| compound | symmetry | system | method | remark | result |
|---|---|---|---|---|---|
| an O vacancy in amorphous In-Zn oxide (In:Zn = 2:1) | - | 168-atom sample no. 4 | HISS + transition-state theory with r²SCAN prefactors | a learned potential made the glass; not checked against measurements | log10 D (cm²/s) at 100 °C, q = +2 -19.5; log10 D (cm²/s) at 200 °C, q = +2 -15.4; log10 D (cm²/s) at 300 °C, q = +2 -12.7; log10 D (cm²/s) at 400 °C, q = +2 -10.9 |
| amorphous InGaZnO4 (cooled at 270 K/ps) | - | In atom (bonded to 5 O; 3.31 Å from the defect) at an O vacancy (charge +2; the missing O was bonded to 1 In, 1 Ga and 1 Zn; nearest metals Zn at 2.0 Å, In at 2.3 Å, Ga at 2.5 Å, Zn at 3.1 Å and In at 3.3 Å) | r2SCAN | such values missed their lab check, which had only other elements; a learned potential made the glass; the sign means little, as η is near 1 | ¹¹⁵In quadrupolar coupling constant C_Q -155 MHz; quadrupolar asymmetry 0.93 |
| Ir(211): cyclo[C(CH2)CHCHCHCH]* → cyclo[C(CH)CHCHCHCH]* + H* | - | - | harmonic transition-state theory on RPBE//rev-vdW-DF2 | - | log10 of the rate constant of the forward reaction in s⁻¹ at 200 °C 4.6; log10 of the rate constant of the forward reaction in s⁻¹ at 300 °C 6.0; log10 of the rate constant of the forward reaction in s⁻¹ at 400 °C 7.0; log10 of the reverse rate constant in s⁻¹ at 300 °C, per site at unit coverages 7.8; log10 of the reactive sticking probability at 300 °C 0.0 |
| LiNbO3-type lithium tantalate | - | Li-site Na, using elemental reference phases for the atomic chemical potentials | HSE06 | not checked against measurements | defect formation enthalpy with the Fermi energy at midgap 0.82 eV; stable charge state q at midgap EF 0.00 e; formation energy E_f of the defect with charge 0 for a Fermi level at the top of the valence band 0.82 eV |
| amorphous SiO2 with 4.1 OH per nm² | - | reaction O-H* + (O)2SiH(NMe2)* → (O)3SiH* + HNMe2 (later ligand exchange; following O-H* + SiH(NMe2)3 → O-SiH(NMe2)2* + HNMe2 and then O-H* + O-SiH(NMe2)2* → (O)2SiH(NMe2)* + HNMe2; the grafted Si is bonded to two O of the surface), 1.45 nm² cell | r²SCAN+rVV10 | not checked against measurements; may be largely strain; one patch of a glass that a learned potential made | ΔE to the non-interacting products (reaction energy) 1.78 eV; ΔE_rxn (adsorbed products, before desorption) 0.19 eV; desorption energy of the gas-phase product 1.59 eV |
| gaseous WEtF5⁺ | - | doublet, cation of: ethylpentafluorotungsten | ωB97X-D3(BJ) | - | θ_max(F–W–F) 162 ° |
| indium arsenide (InAs) | - | B in an interstitial position | DD-RSH-CAM | a charge may not be stable; a lower state may be missing; spin-orbit coupling matters here, and is left out; this method missed its lab check | E(+3/+1) - E_VBM 0.13 eV; E_CBM - E(+3/+1) 0.40 eV |
| diamond cubic Si | Fd-3m | Cl on Si's site, in its lowest form at each charge | r2SCAN | - | relaxation volume in charge state +2 with the Fermi level at the valence band maximum 11.4 Å^3; relaxation volume for q = +2, EF at the CBM 5.7 Å^3; (dE_f/dε_∥)_min over orientations, (001) biaxial strain, tension positive, q = +2, EF = E_VBM -100 meV/%; upper bound over defect orientations of the formation energy change per unit tensile biaxial strain in the (001) plane, charge +2, Fermi level at VBM -62 meV/%; strain sensitivity of the defect formation energy under [110] uniaxial tensile stress, signed minimum over orientations (q = +2, Fermi level at VBM) -46 meV/%; maximum strain derivative of the defect formation energy over orientations, uniaxial tension along [110], charge state +2, Fermi level at the VBM -12 meV/% |
| the reaction Ta(CH3C(CH2)(CH3)N)(N(CH3)2)3* → Ta(N(CH3)2)3* + CH3C(CH2)(CH3)N* on Si-terminated TaSi2(10-12) | - | - | rev-vdW-DF2 | this method missed its lab check; the barrier may be far too high, as the path may not begin at the reactant's lowest pose | intrinsic activation energy of the surface step, from the adsorbed reactant 1.99 eV |
| Al(110) slab, initially bare, with I surface coverage of 8.9 atoms per square nanometre | - | reaction HI(g) → I(surface) + 1/2 H2(g), periodic surface cell, 0.90 nm² in area | r²SCAN+rVV10 | this method missed its lab check; a rebuilt layer, which a real surface needn't reach | mean ΔE_rxn from zero up to this coverage -1.49 eV |
| the reaction SiCl* → Cl* + Si* on Si-terminated TiSi(210) (axes b < c < a) | - | - | optB88-vdW//rev-vdW-DF2 | not checked against measurements | ΔrE for separately adsorbed species -0.25 eV |
| an O vacancy with added N near the interface of amorphous SiO2 on amorphous InGaZnO4 | - | 1.3 Å into the amorphous InGaZnO4 from interface 1 | HSE06 | one site in one model; the glass itself may hold the carrier; the passivant doesn't stay bonded at the defect; includes a wider rearrangement of the stack; this method missed its lab check | ε(+3/0) − E_VBM, a-InGaZnO4 1.68 eV |
| Mo native oxide, modeled as a-MoO3 with 4.1 OH/nm² | - | reaction O-H* + Hf(NMe2)4 → O-Hf(NMe2)3* + HNMe2 (Hf(NMe2)4 = tetrakis(dimethylamido)hafnium), surface cell area 1.46 nm², p = 10 Pa | transition-state theory on r²SCAN+rVV10 | this method missed its lab check on sticking probabilities; an upper limit; no saddle was found; one patch of a glass that a learned potential made; the path was followed in a higher electronic state | log10 of the reaction probability per surface collision at 250 °C 0.0 |
| β-Si3N4(0001) with surface densities of 6.0 nm⁻² for NH2 and 6.0 nm⁻² for NH | - | band of the symmetric N-H stretch of weakly hydrogen-bonded NH2 bonded to Si (2 modes per cell) at the reacting site after the step Mo(CO)6 → Mo(CO)5* + CO, computational cell 1.5 nm² in area | r²SCAN+rVV10 | the product may have lower forms | average interatomic distance in the bonds that stretch 1.010 Å; interatomic force constant along the bond axis, from the Cartesian Hessian 42.3 eV/Å²; hydrogen-bond length from H to N or O 2.30 Å |
| Ta | Im-3m | interstitial O | PBEsol + defect scattering theory | - | dρ_0/dc (c → 0) 4.22 μΩ cm per at.% |
| gas-phase ion-pair formation e⁻ + BMe2(NHtBu) → BMe2⁻ + NHtBu⁺ (rearranged) + e⁻ | - | - | PBE0-D3(BJ)//ωB97X-D3(BJ) | not checked against measurements | 0 K thermochemical limit for the reaction 10.39 eV |